Relaxed structures from a DFT study of Mo on Si's site at the C core of the 90° Shockley partial in SiC (F-43m)

They can include metastable forms and reference structures, such as a clean host or a free molecule. Learned potentials proposed many of the starting structures, and made any amorphous part.

The defect in the dipole's cell (C288MoSi287, charge +2), relaxed in r2SCAN:
576
Lattice="15.0888 -15.1411 0.0158 16.9147 15.1411 -0.0209 0 0 12.3218" pbc="T T T"
Si 17.457 -12.282 0.011
C 8.445 -7.867 0.013
C 13.825 -7.876 0.006
Si 15.61 -7.251 0.006
C 15.645 -5.36 0.005
C 20.92 -5.393 0.005
Si 22.689 -4.812 0.019
Si 6.599 -4.695 0.01
Si 17.432 -4.735 0.003
C 22.737 -2.927 0.015
C 27.821 -2.895 0.02
C 6.524 -2.802 0.006
C 12.193 -2.819 0.002
C 17.541 -2.844 0.002
Si 2.871 -2.197 0.011
Si 14.035 -2.196 0.004
C 2.617 -0.308 0.029
C 14.292 -0.312 0.006
Si 0.806 0.326 0.004
Si 6.044 0.368 0.022
C 16.28 2.213 -0.001
C 27.268 2.185 0.001
Si 18.084 2.845 -0.005
Si 23.548 2.791 0.025
Si 12.825 2.901 0
C 18.155 4.735 0
C 23.554 4.705 0.014
C 12.865 4.764 0.005
Si 14.629 5.38 0.003
Si 19.951 5.356 0.002
Si 25.359 5.355 -0.004
C 9.338 7.238 -0.002
C 14.633 7.258 0.006
C 19.967 7.254 0.001
Si 11.102 7.848 0.019
Si 16.399 7.89 0
Si 21.754 7.892 0.003
C 11.074 9.713 0.045
C 16.359 9.778 -0.003
C 21.729 9.793 -0.005
Si 12.816 10.361 0.01
Si 18.124 10.41 -0.007
C 18.026 12.301 -0.013
Si 14.455 12.914 -0.01
Si 24.5 -2.397 0.128
Si 10.924 0.503 0.123
C 25.02 -0.589 0.444
Si 8.798 0.512 1.183
C 26.48 -0.475 1.344
C 13.053 -12.927 1.546
C 14.739 -10.402 1.548
C 20.029 -10.37 1.532
Si 16.507 -9.768 1.548
C 11.139 -7.866 1.546
C 16.49 -7.884 1.546
C 21.772 -7.888 1.539
Si 18.26 -7.254 1.545
Si 12.937 -7.242 1.548
C 18.289 -5.373 1.544
C 7.549 -5.292 1.547
C 12.969 -5.344 1.548
Si 20.062 -4.767 1.547
Si 9.367 -4.659 1.51
Si 14.775 -4.726 1.546
C 20.147 -2.883 1.54
C 14.881 -2.833 1.548
C 9.407 -2.729 1.454
Si 11.333 -2.155 1.527
Si 16.699 -2.203 1.539
C 22.251 -0.437 1.495
C 16.945 -0.316 1.527
Si 18.776 0.312 1.498
Si 30.167 0.322 1.514
C 3.259 2.229 1.534
C 13.646 2.223 1.541
C 18.97 2.2 1.527
C 8.447 2.318 1.47
Si 20.804 2.803 1.528
Si 26.327 2.815 1.541
Si 4.98 2.906 1.516
Si 10.201 2.949 1.528
Si 15.427 2.854 1.54
C 15.495 4.739 1.542
C 20.853 4.708 1.54
C 26.269 4.718 1.536
C 10.219 4.793 1.539
Si 6.694 5.399 1.51
Si 11.989 5.381 1.545
Si 17.275 5.371 1.54
C 17.289 7.261 1.54
C 22.668 7.26 1.546
Si 13.745 7.875 1.547
Si 19.069 7.892 1.539
C 13.707 9.755 1.549
C 19.038 9.789 1.536
Si 15.458 10.398 1.537
Si 20.817 10.431 1.534
C 15.361 12.287 1.525
Si 17.103 12.932 1.524
C 16.881 14.824 1.518
Si 14.818 -12.289 1.55
Si 11.152 -9.772 1.55
Si 23.542 -7.303 1.551
Si 7.545 -7.222 1.557
C 23.533 -5.456 1.56
Si 25.281 -4.855 1.624
C 3.822 -2.812 1.555
Si 21.922 -2.31 1.56
Si 26.929 -2.331 1.571
Si 5.606 -2.15 1.567
C 5.333 -0.261 1.611
C 11.737 -0.295 1.588
Si 3.471 0.347 1.562
Si 13.498 0.337 1.557
C 24.453 2.263 1.621
Si 22.654 5.342 1.557
C 11.987 7.243 1.556
C 25.235 -3.003 1.706
Mo 24.18 0.292 1.966
C 9.088 -0.277 2.914
Si 8.595 -2.111 3.028
C 19.573 -0.337 3.049
C 29.268 -0.33 3.013
Si 21.387 0.249 3.032
Si 27.411 0.288 2.999
Si 7.579 2.951 3.019
C 7.579 4.799 3.045
C 15.714 -12.924 3.089
Si 17.463 -12.283 3.092
C 12.055 -10.411 3.088
C 17.394 -10.402 3.087
Si 13.84 -9.774 3.088
Si 19.147 -9.762 3.082
C 8.444 -7.87 3.096
C 13.825 -7.881 3.086
C 19.129 -7.892 3.084
Si 15.609 -7.253 3.086
Si 20.891 -7.282 3.082
Si 10.241 -7.22 3.085
C 15.645 -5.363 3.085
C 20.896 -5.427 3.088
C 10.257 -5.295 3.072
Si 22.661 -4.866 3.098
Si 12.083 -4.7 3.087
Si 17.431 -4.737 3.084
Si 6.65 -4.639 3.093
C 22.658 -3.041 3.103
C 27.834 -2.896 3.102
C 12.163 -2.801 3.095
C 17.536 -2.847 3.08
C 6.644 -2.669 3.091
Si 2.863 -2.199 3.088
Si 14.025 -2.191 3.089
Si 19.327 -2.23 3.077
C 2.623 -0.307 3.088
C 14.292 -0.306 3.107
Si 0.818 0.327 3.071
Si 16.108 0.327 3.081
Si 10.867 0.355 3.097
C 21.683 2.148 3.088
C 11.015 2.24 3.063
C 16.287 2.214 3.076
C 27.25 2.18 3.058
C 5.825 2.346 3.068
Si 18.091 2.843 3.07
Si 29.047 2.834 3.062
Si 12.792 2.859 3.077
C 12.846 4.736 3.083
C 18.161 4.736 3.076
C 23.552 4.707 3.124
Si 9.342 5.398 3.075
Si 14.619 5.366 3.081
Si 19.957 5.359 3.079
Si 25.363 5.353 3.087
C 9.336 7.248 3.083
C 14.627 7.247 3.084
C 19.977 7.265 3.078
Si 11.105 7.843 3.101
Si 16.394 7.884 3.08
Si 21.769 7.909 3.083
C 11.086 9.697 3.127
C 16.356 9.773 3.076
C 21.761 9.832 3.074
Si 12.821 10.357 3.094
Si 18.121 10.407 3.073
C 18.021 12.298 3.064
Si 14.457 12.918 3.057
Si 5.999 0.502 3.2
Si 23.537 2.804 3.192
Si 24.336 -2.381 3.281
C 23.776 -0.576 3.885
Si 8.118 0.517 4.27
C 22.274 -0.523 4.46
C 13.04 -12.934 4.624
Si 14.811 -12.295 4.629
C 14.735 -10.407 4.629
C 20.029 -10.367 4.631
Si 11.153 -9.773 4.63
Si 16.504 -9.772 4.628
C 11.14 -7.868 4.623
C 16.487 -7.888 4.627
C 21.776 -7.885 4.623
Si 18.256 -7.258 4.624
Si 23.546 -7.291 4.64
Si 7.543 -7.225 4.637
Si 12.937 -7.244 4.625
C 18.282 -5.38 4.626
C 23.543 -5.438 4.648
C 7.548 -5.297 4.633
C 12.971 -5.348 4.622
Si 20.053 -4.777 4.626
Si 9.364 -4.663 4.625
Si 14.775 -4.728 4.624
C 20.121 -2.904 4.626
C 3.806 -2.828 4.623
C 14.883 -2.838 4.623
C 9.401 -2.732 4.623
Si 21.885 -2.354 4.628
Si 26.956 -2.279 4.638
Si 5.577 -2.153 4.628
Si 16.697 -2.205 4.62
C 26.723 -0.383 4.555
C 16.942 -0.318 4.616
Si 3.418 0.342 4.642
Si 13.443 0.344 4.645
Si 18.749 0.314 4.598
Si 30.152 0.316 4.577
C 3.255 2.23 4.621
C 13.636 2.223 4.62
C 18.955 2.203 4.612
C 8.437 2.32 4.555
Si 15.426 2.85 4.616
Si 20.781 2.816 4.619
Si 26.342 2.817 4.638
Si 4.978 2.911 4.622
Si 10.196 2.906 4.599
C 15.493 4.737 4.62
C 20.843 4.718 4.623
C 26.28 4.717 4.619
C 10.215 4.766 4.61
Si 6.697 5.399 4.597
Si 11.984 5.371 4.626
Si 17.275 5.367 4.618
Si 22.644 5.353 4.65
C 11.986 7.235 4.637
C 17.288 7.257 4.619
C 22.663 7.266 4.629
Si 13.746 7.868 4.626
Si 19.068 7.887 4.618
C 13.712 9.745 4.627
C 19.034 9.782 4.613
Si 15.459 10.397 4.615
Si 20.812 10.422 4.613
C 15.362 12.29 4.601
Si 17.105 12.932 4.601
C 16.885 14.826 4.583
Si 25.3 -4.84 4.686
C 25.281 -2.988 4.741
Si 11.296 -2.156 4.651
C 5.18 -0.285 4.679
C 11.576 -0.27 4.692
C 24.559 2.138 4.729
Si 24.986 0.245 5
C 7.823 -0.286 5.984
Si 8.32 -2.146 6.101
C 19.618 -0.341 6.109
C 29.359 -0.337 6.129
Si 21.482 0.247 6.068
Si 27.569 0.265 6.091
C 21.686 2.15 6.137
C 5.873 2.256 6.147
Si 7.585 2.937 6.107
C 7.578 4.788 6.131
Si 9.344 5.385 6.149
C 18.027 12.301 6.146
Si 14.468 12.908 6.146
C 15.71 -12.925 6.171
Si 17.458 -12.282 6.173
C 12.054 -10.411 6.171
C 17.395 -10.398 6.169
Si 13.837 -9.774 6.171
Si 19.147 -9.743 6.164
C 8.441 -7.878 6.176
C 13.822 -7.881 6.168
C 19.136 -7.872 6.164
Si 15.607 -7.253 6.167
Si 20.904 -7.259 6.164
Si 10.241 -7.237 6.165
C 15.642 -5.363 6.167
C 20.925 -5.386 6.168
C 10.27 -5.325 6.152
Si 22.698 -4.797 6.186
Si 6.598 -4.696 6.172
Si 12.09 -4.715 6.163
Si 17.428 -4.736 6.165
C 22.752 -2.911 6.189
C 27.843 -2.916 6.171
C 6.523 -2.802 6.167
C 12.192 -2.821 6.162
C 17.531 -2.846 6.163
Si 2.872 -2.197 6.171
Si 14.033 -2.198 6.164
Si 19.325 -2.226 6.157
C 2.62 -0.308 6.189
C 14.291 -0.313 6.164
Si 0.809 0.325 6.163
Si 16.096 0.325 6.151
Si 6.044 0.368 6.185
C 16.28 2.212 6.157
C 27.267 2.159 6.163
C 11.067 2.343 6.154
Si 18.082 2.843 6.153
Si 23.534 2.757 6.222
Si 29.045 2.836 6.155
Si 12.826 2.9 6.16
C 18.154 4.734 6.159
C 23.548 4.683 6.183
C 12.866 4.763 6.165
Si 25.35 5.337 6.164
Si 14.63 5.379 6.163
Si 19.949 5.355 6.163
C 9.34 7.237 6.159
C 14.634 7.257 6.166
C 19.965 7.254 6.161
Si 11.104 7.846 6.18
Si 16.399 7.889 6.16
Si 21.752 7.892 6.166
C 11.082 9.708 6.208
C 16.359 9.777 6.157
C 21.728 9.793 6.156
Si 12.825 10.353 6.168
Si 18.124 10.409 6.153
Si 24.52 -2.329 6.328
Si 10.926 0.503 6.284
C 25.069 -0.504 6.791
Si 8.799 0.511 7.344
C 26.592 -0.493 7.487
C 9.406 -2.731 7.614
C 8.448 2.318 7.631
C 13.053 -12.932 7.707
Si 14.815 -12.291 7.711
C 14.738 -10.404 7.709
C 20.03 -10.369 7.693
Si 11.132 -9.798 7.712
Si 16.505 -9.769 7.708
C 11.129 -7.883 7.707
C 16.49 -7.884 7.706
C 21.775 -7.886 7.7
Si 12.93 -7.251 7.709
Si 18.26 -7.252 7.705
Si 23.545 -7.3 7.712
Si 7.543 -7.228 7.718
C 23.542 -5.453 7.72
C 12.964 -5.35 7.709
C 18.289 -5.371 7.705
C 7.548 -5.295 7.707
Si 20.063 -4.759 7.707
Si 9.366 -4.663 7.671
Si 14.77 -4.729 7.708
C 20.144 -2.874 7.701
C 3.82 -2.812 7.717
C 14.875 -2.836 7.709
Si 21.916 -2.281 7.714
Si 26.964 -2.333 7.719
Si 11.332 -2.156 7.688
Si 16.691 -2.205 7.702
Si 5.605 -2.149 7.729
C 22.161 -0.389 7.654
C 11.739 -0.296 7.749
C 16.931 -0.318 7.689
Si 3.47 0.346 7.725
Si 13.5 0.335 7.718
Si 18.753 0.31 7.664
Si 30.174 0.316 7.674
C 3.259 2.229 7.696
C 13.647 2.222 7.701
C 18.959 2.198 7.689
Si 26.267 2.734 7.708
Si 20.791 2.805 7.693
Si 4.98 2.906 7.678
Si 10.202 2.948 7.689
Si 15.428 2.853 7.701
C 15.495 4.739 7.703
C 20.846 4.709 7.701
C 26.243 4.67 7.696
C 10.219 4.792 7.7
Si 22.651 5.334 7.722
Si 6.695 5.401 7.671
Si 11.99 5.379 7.705
Si 17.275 5.37 7.701
C 11.989 7.239 7.716
C 17.288 7.261 7.702
C 22.665 7.256 7.706
Si 13.747 7.873 7.708
Si 19.068 7.891 7.7
C 13.711 9.751 7.711
C 19.037 9.789 7.697
Si 15.46 10.396 7.699
Si 20.816 10.431 7.696
C 15.367 12.284 7.687
Si 17.107 12.931 7.686
C 16.888 14.823 7.68
Si 25.291 -4.847 7.782
C 5.331 -0.261 7.773
C 24.38 2.107 7.806
C 25.263 -3.003 7.868
Si 23.905 0.231 8.02
C 9.09 -0.277 9.074
Si 27.41 0.273 9.118
C 12.051 -10.417 9.248
C 17.394 -10.402 9.248
Si 13.836 -9.777 9.248
Si 19.147 -9.76 9.243
C 13.823 -7.884 9.247
C 19.13 -7.89 9.244
Si 15.607 -7.255 9.246
Si 20.893 -7.279 9.242
Si 10.237 -7.227 9.244
C 15.644 -5.365 9.245
C 20.9 -5.422 9.246
C 10.256 -5.299 9.233
Si 12.081 -4.703 9.248
Si 17.429 -4.736 9.244
C 22.671 -3.03 9.246
C 17.532 -2.848 9.242
Si 19.32 -2.227 9.238
Si 8.595 -2.111 9.188
C 19.545 -0.337 9.22
C 29.276 -0.333 9.175
Si 0.815 0.326 9.236
Si 16.106 0.326 9.248
Si 21.336 0.265 9.182
C 11.016 2.239 9.224
C 16.286 2.213 9.24
C 27.245 2.17 9.22
C 5.825 2.346 9.229
Si 18.088 2.842 9.235
Si 29.035 2.828 9.219
Si 12.793 2.858 9.238
Si 7.579 2.951 9.179
C 12.847 4.736 9.245
C 18.159 4.736 9.239
C 7.579 4.799 9.206
Si 25.351 5.337 9.241
Si 9.343 5.397 9.235
Si 14.619 5.366 9.244
Si 19.955 5.359 9.242
C 9.338 7.247 9.243
C 14.626 7.248 9.248
C 19.976 7.265 9.24
Si 16.394 7.885 9.243
Si 21.768 7.909 9.242
C 16.355 9.774 9.24
C 21.76 9.832 9.235
Si 18.12 10.407 9.236
C 18.02 12.298 9.229
Si 14.462 12.918 9.22
C 15.713 -12.925 9.251
Si 17.462 -12.283 9.253
C 8.441 -7.878 9.255
Si 22.665 -4.857 9.25
Si 6.649 -4.639 9.253
C 27.844 -2.901 9.267
C 12.162 -2.802 9.257
C 6.644 -2.669 9.252
Si 2.862 -2.199 9.251
Si 14.023 -2.192 9.252
C 2.621 -0.307 9.251
C 14.291 -0.307 9.271
Si 10.867 0.355 9.258
C 21.659 2.155 9.255
Si 23.525 2.769 9.327
C 23.545 4.688 9.281
Si 11.108 7.84 9.26
C 11.091 9.69 9.284
Si 12.824 10.357 9.256
Si 24.352 -2.364 9.408
Si 6 0.502 9.362
C 23.837 -0.528 9.853
Si 8.117 0.516 10.429
C 22.315 -0.513 10.559
C 26.729 -0.368 10.705
Si 30.137 0.315 10.739
C 8.438 2.32 10.716
C 13.037 -12.933 10.783
Si 14.809 -12.296 10.788
C 14.735 -10.407 10.789
C 20.029 -10.367 10.791
Si 11.154 -9.77 10.787
Si 16.504 -9.772 10.788
C 11.141 -7.866 10.783
C 16.487 -7.887 10.787
C 21.775 -7.886 10.782
Si 18.257 -7.257 10.784
Si 23.544 -7.293 10.797
Si 7.543 -7.225 10.794
Si 12.937 -7.243 10.785
C 18.284 -5.378 10.785
C 23.54 -5.44 10.803
C 7.548 -5.296 10.792
C 12.971 -5.347 10.783
Si 20.056 -4.773 10.783
Si 25.299 -4.846 10.832
Si 9.364 -4.662 10.785
Si 14.776 -4.728 10.785
C 20.131 -2.897 10.78
C 3.806 -2.828 10.785
C 14.884 -2.838 10.786
C 9.401 -2.732 10.784
Si 21.899 -2.342 10.764
Si 26.949 -2.271 10.79
Si 5.576 -2.152 10.789
Si 11.295 -2.156 10.812
Si 16.699 -2.204 10.784
C 5.178 -0.284 10.841
C 16.943 -0.318 10.786
Si 3.418 0.341 10.804
Si 13.443 0.344 10.808
Si 18.753 0.315 10.77
C 3.254 2.23 10.782
C 13.636 2.223 10.783
C 18.954 2.204 10.78
Si 20.779 2.818 10.781
Si 26.343 2.825 10.784
Si 4.977 2.911 10.783
Si 10.196 2.906 10.759
Si 15.425 2.85 10.779
C 15.493 4.737 10.783
C 20.843 4.719 10.787
C 26.281 4.723 10.778
C 10.215 4.767 10.771
Si 6.697 5.398 10.756
Si 11.984 5.371 10.787
Si 17.275 5.367 10.78
Si 22.644 5.354 10.798
C 11.985 7.235 10.799
C 17.288 7.258 10.781
C 22.663 7.267 10.786
Si 13.744 7.87 10.79
Si 19.068 7.887 10.78
C 13.709 9.749 10.794
C 19.034 9.782 10.775
Si 15.457 10.399 10.78
Si 20.812 10.422 10.774
C 15.358 12.293 10.771
Si 17.102 12.933 10.767
C 16.875 14.826 10.752
C 25.274 -2.997 10.875
C 11.576 -0.27 10.854
C 24.561 2.15 10.876
Si 24.974 0.275 11.022
C 7.824 -0.286 12.143
Si 21.561 0.245 12.212
Si 27.529 0.297 12.248
C 15.709 -12.925 12.331
C 12.059 -10.402 12.331
C 17.394 -10.398 12.329
Si 13.842 -9.77 12.33
Si 19.146 -9.745 12.324
C 19.134 -7.874 12.325
Si 20.902 -7.264 12.323
Si 10.245 -7.229 12.324
C 10.272 -5.32 12.312
Si 12.092 -4.711 12.324
Si 19.341 -2.225 12.315
Si 8.32 -2.145 12.261
C 19.66 -0.34 12.272
C 29.322 -0.33 12.304
Si 16.098 0.326 12.316
C 21.711 2.151 12.299
C 5.873 2.256 12.307
C 11.066 2.344 12.316
Si 29.055 2.846 12.312
Si 7.585 2.937 12.267
C 7.578 4.788 12.291
Si 9.343 5.385 12.31
